First-principles data

| formula | system | method | remark | surface-normal component of the infrared intensity per cell [km/mol] |
|---|---|---|---|---|
| hydroxylated α-cristobalite SiO2(101) (single silanols, 4.9 OH/nm²) | band of the rock of CH3 bonded to C (mixed with the skeletal bend at O bonded to two Al and C; skeletal bend at Al bonded to C and three O; the 5th highest in wavenumber of 5 such; 3 modes per cell) at the reacting site after the step O-SiMe3* + [AlMe2(OiPr)]2 → O-Al2Me3(OiPr)2* + SiMe4 (earlier: SiMe3(NMe2) binds at O-H and loses NMe2 as HNMe2), cell covering 1.6 square nanometres | rev-vdW-DF2 | not checked against measurements; the product may have lower forms; less sure, as it couples to atoms that were held | 14 |